Q: What does mBEEF give for Yb2GdIn3 [P-3m1] (remark: doubtful: it includes the strain energy of another functional's geometry)?
A: The formation energy referenced to the Pm-3m phases of YbIn and GdIn is 3.192 meV atom⁻¹.